Calculated properties

r²SCANh gives NaY11Zr3TcO24 in #1 a theoretical band gap of 2.8 eV.
r²SCAN predicts that Mn2Pd3Pb in #47 has a volume of 17 Å³/atom.
r²SCAN+rVV10 gives RbIr4Al3Sb in #129 a net moment of 0.0 μB/atom.
r²SCAN gives Al2SnS4 in #79 an energy of formation of -1.0 eV/atom.
r²SCAN gives Th3W4N12 in Amm2 an energy of formation of -1.0 eV/atom.
HSEsol predicts that Pb31TeSe32 in #12 has a density of 8.29 g/cm³ and an energy above competing phases of 18 meV/atom.
r²SCAN predicts that ZrMnSi in #189 has an energy of formation of -0.8 eV/atom.
HSE gives Cr2TeO6 in P42/mnm a theoretical least direct gap of 3.63 eV, a density of 5.85 g/cm³ and an energy above competing phases of -129 meV/atom.
r²SCAN predicts that TlCa2Mo2ReO12 in #88 has a bulk modulus of 59 GPa.
r²SCAN+rVV10 gives Hf5Ti8Se12S14 in #164 a density of 5.24 g/cm³, an energy above competing phases of 46 meV/atom, a cohesive energy of 5.29 eV/atom and a states at Fermi level of 0.20 per eV per atom.
r²SCAN+rVV10 gives Cs2K2Ni3F10 in #139 a bulk modulus of 64 GPa.
r²SCAN gives YZrAs2 in #166 a net moment of 0.0 μB/atom.
r²SCAN gives the (310) surface of Pb3Hf2O10 in Pbcn a surface energy of 1.2 J/m2.
HSE06+MBD-FI (on r²SCAN+rVV10's structures) predicts that 1T-silicon ditelluride (scheme: MBD-FI, parts: layers) has an exfoliation energy in HSE06+MBD-FI of 15.5 meV/Å².
r²SCAN+rVV10 predicts that MoSi2N4 in #160 has a volume of 10 Å³/atom.
the study of doping limits (r²SCAN, against HSE06's band edges) gives zinc-blende gallium monoarsenide in #216 a n-type doping limit below the conduction-band bottom of -0.34 eV and a p-type doping limit above the valence-band top of -0.92 eV.